Calculated properties

monoclinic NbAs₂(101̄) on a cubic Rb₂PtCl₆(111) substrate
functional: r2SCAN+rVV10
remark: this method failed a lab check: work of separation
work of separation (WoS): 0.25 J/m2

TiSi2 on AlGaAs2(001)
functional: r2SCAN
interface energy E_int: 1.34 J/m2

NbS in contact with GaN(0001̄)
functional: r2SCAN with HSE06 band edges
remark: this method failed its lab check
electron Schottky barrier: 0.94 eV
hole Schottky barrier: 2.22 eV

monolayer phosphorene on AuAl2(111)
functional: r2SCAN+rVV10 with HSE06 band edges
remark: the sheet didn't stay whole; this method failed a lab check: a barrier's change between two contacts, against spectra
electron Schottky barrier: 0.448 eV
hole Schottky barrier: 1.069 eV

crystalline Ta₃WC₄ on an a-HfSiO₄ substrate
functional: r2SCAN
remark: a learned potential made the glass; this method failed its lab check
Φm,eff: 4.298 eV

substitutional Ge on the Si site at the WSi₂(110)/Si(001) interface, 1.12 × 10¹⁴ atoms per square centimeter
functional: r2SCAN
remark: an idealized interface; this method failed its lab check
impurity energy at the interface relative to the Si interior: -0.11 eV
dopant energy at the interface relative to that in bulk WSi₂: -0.87 eV
partitioning energy (bulk WSi₂ minus bulk Si): 0.76 eV
change in the conduction-band Schottky barrier with dopant segregation (doped − undoped): -0.01 eV

rhombohedral RbLuSe₂(101̄1) on orthorhombic MgSiN₂(100)
functional: r2SCAN+rVV10 with HSE06 band edges
valence band offset Ev(film) − Ev(substrate): 1.15 eV
conduction band offset Ec(film) − Ec(substrate): -1.79 eV

Si0.78125Ge0.125Sn0.09375/Si0.21875Ge0.75Sn0.03125 on Si0.59375Ge0.40625(001)
functional: HSE06 + SOC
conduction band offset Ec(second layer) − Ec(first layer): 0.237 eV
valence band offset Ev(first layer) − Ev(second layer): -0.371 eV
calculated energy gap of the first layer: 0.824 eV
calculated energy gap of the second layer: 0.690 eV

rock-salt NbN(100) on an orthorhombic perovskite YScO₃(001) substrate
functional: r2SCAN+rVV10
shortest interfacial contact distance: 2.05 Å
interface dipole Δ: 0.37 eV

WSi₂N₄ monolayer/TiN(110) interface
functional: r2SCAN+rVV10
unrelaxed work of adhesion: 0.671 J/m2
interface distance d: 2.684 Å
work function Φ of the contact: 3.075 eV
vacuum level change (sheet-covered minus bare surface): -0.164 eV

monolayer phosphorene on ZrSiS
functional: r2SCAN+rVV10 with HSE06 band edges
remark: this method failed a lab check: a barrier's change between two contacts, against spectra
electron Schottky barrier: 0.84 eV
hole Schottky barrier: 0.678 eV

cubic SrS(100) on an orthorhombic Zn₂SnO₄(001) [spinel (100)] substrate
functional: r2SCAN+rVV10
work of separation (WoS): 1.27 J/m2
shortest interfacial contact distance: 2.26 Å
interface dipole Δ: -0.20 eV

B1 HoS(100) on a tetragonal ZrS(001) substrate
functional: r2SCAN+rVV10
work of separation (WoS): 0.73 J/m2
shortest interfacial contact distance: 2.73 Å
contact potential difference: -0.85 eV

bct In(101) on a hexagonal WSe₂(0001) substrate
functional: r2SCAN+rVV10
shortest interfacial contact distance: 3.45 Å
interface dipole Δ: 0.00 eV

Fm-3m TiC(100) on C2/m In2Si2O7(110)
functional: r2SCAN+rVV10
remark: this method failed a lab check: work of separation
work of separation (WoS): 1.09 J/m2

In in place of Si at the interface of TiSi(001) on Si(111), 1.95×10¹⁴ per cm²
functional: r2SCAN
remark: a nearly equal site gives another shift; the contact is strongly strained; an idealized interface; this method failed its lab check
energy difference ΔE for Si-site substitution in bulk-like Si, measured from the main interface site: 0.88 eV
energy change on moving the solute from the main interface site to a substitutional site in the 6th Si atomic layer: 0.83 eV
solute energy relative to the main interface site (Si site, third atomic layer on the Si side): 0.53 eV
relative energy (Si site in the 2nd Si atomic layer vs. main interface site): 0.00 eV
substitutional impurity energy in the first atomic plane of silicon, referenced to the principal interfacial site: 0.10 eV
energy change on moving the impurity from the main interface site to the Si site in the second atomic layer of TiSi: 0.21 eV